Calculations on a sheet of Ta3MoSe5S3 with PET-OMat-S (machine-learned potential) yield an enthalpy of mixing from the two-dimensional end members Mo4Se5S3 and Ta4Se5S3 of the same structure type of 6.025 meV atom⁻¹.